First-principles data

| compound | case | method | remark | segregation energy from a substitutional site in bulk Cu (negative if bound) [eV] |
|---|---|---|---|---|
| P at the Σ19 (331)[1-10] symmetric tilt grain boundary in fcc Cu | substituting on the most open Cu site, one solute atom per 1.11 nm² | r²SCAN | this method missed its lab check | -0.41 |